First-principles data

| Compound | Symmetry | Case | Functional | Volume per atom [Å3/atom] |
|---|---|---|---|---|
| GaAlAsP | R3m, rhombohedral | 2 + 2 superlattice | PET-MAD-S 1.6 (machine-learned potential) | 21.6 |
| HfZrCN | P3m1, trigonal | 1 + 1 superlattice | PET-MAD-S 1.6 (machine-learned potential) | 12.3 |
| RuPd | R-3m, rhombohedral | 2 + 2 superlattice | PET-OMAD-S (machine-learned potential) | 14.0 |
| La6LuSc | Pmm2, orthorhombic | 3 + 3 superlattice | r²SCAN | 35.0 |